At the r²SCAN ΔSCF on r²SCAN+rVV10 geometries level, an F atom (bonded to Hf of the surface) of reacted SF4 (split into F3S (on O) and F (on Hf)) on hydroxylated monoclinic HfO2(-111), with 2.3 terminal OH and 2.3 bridging OH per nm² (coverage 0.76 per nm²) (remark: its lab check passed, but had no case like this; other products may be lower) shows a binding energy Eb of the fluorine 1s level with respect to the vacuum level of the surface without adsorbates (calibrated to one measured line) of 688.83 eV.
At the HSE06 ΔSCF on r²SCAN+rVV10 geometries level, an F atom (in F2N; bonded to N; accepting an H bond from O; one of 2 alike) of reacted NF3 (split into F2N (on Ge) and F (on Si)) on Si0.5Ge0.5(100), with OH on each dimer's Si and H on its Ge, on alternate sides of the row (coverage 0.82 per nm²) (remark: one random arrangement of the alloy; other products may be lower; less sure, as electrons probably drifted into a level that the hole pulls down) shows a binding energy Eb of the fluorine 1s level with respect to the vacuum level of the surface without adsorbates (calibrated to one measured line) of 690.32 eV.